Computed values

rhombohedral CaAl2As2O7 [R-3c] / r2SCAN meta-GGA / bulk modulus: 78 GPa
monoclinic LaV3O9 [P2_1/m] / HSE06 hybrid DFT / formation energy: -2.70 eV per atom